Task: estimate the transition-state theory on r2SCAN+rVV10 result for the reaction O-[C3H9Si]* + TiBr4 → O-TiBr3* + [C3H9Si]Br at a full inhibitor layer of (dimethylamino)trimethylsilane (bound by SiMe3(NMe2) + H* → SiC3H9* + C2H7N; 0.7 per nm²) on methylated a-SiO2 (SiOCH model) with 2.8 Si-CH3 and 1.4 OH per nm² (1.45 nm² slab cell, gas phase at 10 Pa) (remark: not checked against measurements; one patch of a glass that a learned potential made; the slab may have a lower form; with estimated vibrations).
Answer: log10 of the net rate per site in s⁻¹ at 250 °C, ignoring competing reactions -13.4, log10 of the net rate per site in s⁻¹ at 400 °C, ignoring competing reactions -10.5 and log10 of the net rate per site in s⁻¹ at 550 °C, ignoring competing reactions -8.5